First-principles data

Sr₂TiMnO₆ [Fm3̄m, #225] / MACE-MPA-0+D3(BJ) (machine-learned potential) / volume 11.6 Å³/atom
Pb₂SnTiO₆ [I4/m, #87] / PBE / lattice constant a 5.691 Å / lattice constant c 8.164 Å / density 8.503 g/cm³ / mean distance to the nearest neighbour 2.131 Å / shortest distance from Sn to its first shell of neighbours 2.086 Å / longest distance from Sn to its first shell of neighbours 2.092 Å
HfMoS4, sheet / PBE (remark: doubtful) / largest spin moment on one atom 0.152 μB
SiC [P3m1] / PBEsol / longitudinal speed of sound in a polycrystal 12.09 km/s / transverse speed of sound in a polycrystal 7.606 km/s / elastic Debye temperature 1144 K; vs experiment: SiC (3C, F-43m): Debye temperature = 1200 K; SiC (phase not stated): longitudinal speed of sound = 12099 m/s (ceramic), transverse speed of sound = 7.5 km/s (ceramic, 298 K, hot-pressed)
BaCaSn₂O₆ [P4/mmm, #123] / CHGNet 0.3.0 (machine-learned potential) (remark: without LO-TO splitting) / highest zone-center phonon frequency 721 cm-1
Hf3Zr2S10 [C2/m], -1% uniaxial strain along [010] / PBE+D3(BJ) / calculated band gap 0.70 eV
elpasolite cesium lithium lanthanum chloride [Fm3̄m, #225], under 3 GPa pressure / PBEsol+D3(BJ) (remark: without LO-TO splitting) / highest zone-center phonon frequency 379 cm-1
Ga₆P₅As [Cm, #8] / LDA (remark: doubtful: it includes the strain energy of another functional's geometry) / formation energy -0.24 eV/atom